First-principles data

amorphous InGaZnO4 of low density (5.53 g/cm³), O atom (bonded to 3 In and 1 Zn; 2.91 Å from the defect) at an O vacancy holding one H (charge +1; as H on metal; the missing O was bonded to 2 In and 1 Zn; nearest metals In at 2.1 Å, In at 2.1 Å, Zn at 2.7 Å, Zn at 3.6 Å and Zn at 3.6 Å) | r2SCAN meta-GGA (remark: not checked against measurements; a learned potential made the glass; without the cell's charged background, about 0.2 eV higher per unit of positive charge; with the core hole its sign may differ) | O 1s XPS binding energy shift (initial-state approximation) referenced to the mean of all O sites in the defect-free film -0.08 eV | defect-induced initial-state shift in the O 1s binding energy of the same atom 0.12 eV